Task: estimate the GGA-PBEsol result for In2Ga3TlSb6 (Pmm2).
Answer: volume 31.8 Å³ per atom

Q: What does GGA-PBE give for ZrSb2 (Fddd)?
A: The lattice constant a is 5.627 Å, the lattice constant b is 9.392 Å, the lattice constant c is 10.68 Å, the density is 7.880 g/cm³, the mean distance to the nearest neighbour is 3.103 Å and the shortest distance from Sb to its first shell of neighbours is 3.103 Å.

Task: estimate the GGA-PBEsol result for Cd3ZnTe2Se2 (Amm2) (-3.6% uniaxial strain along [001], other dimensions held).
Answer: hole mass (harmonic mean over directions) 0.166 m_e, energy relative to the unstrained cell 8.185 meV/atom and uniaxial stress, positive in tension -2.281 GPa

Q: What does GGA-PBE give for HfMoO5 (Pmn21) (at 2 GPa)?
A: The mean electron effective mass is 1.05 electron masses.